SrLaAsS (No. 160), [11-20]–[0001] shear strain: +3.6% | vdW-DF-cx | energy relative to the unstrained structure 5.430 meV atom⁻¹ | shear stress τ 1.685 GPa
CdHgZn2TeSe3 (Cm) | DFT (PBEsol) | polycrystalline shear wave velocity 1.760 km s⁻¹ | Θ_D (elastic) 196.9 K